{"compound": "beta-silicon nitride", "space_group": "P63/m, no. 176", "system": "substitutional phosphorus on the silicon site, charge state -1, off-site P (interstitial–vacancy-like), free-carrier scattering neglected, defect concentration 1×10²⁰ cm⁻³, directionally averaged", "method": "r2SCAN + T-matrix and Boltzmann transport", "remark": "this method missed its lab check on dopants that give free carriers; the defect's scattering is probably a little low; this method makes the pure crystal's conductivity far too high", "phonon thermal conductivity at 300 K with mean free paths limited to 20 nm by boundary scattering [W m⁻¹ K⁻¹]": 18.1, "phonon thermal conductivity at 300 K with mean free paths limited to 100 nm by boundary scattering [W m⁻¹ K⁻¹]": 37.1, "phonon thermal conductivity at 300 K with mean free paths limited to 1000 nm by boundary scattering [W m⁻¹ K⁻¹]": 72.6}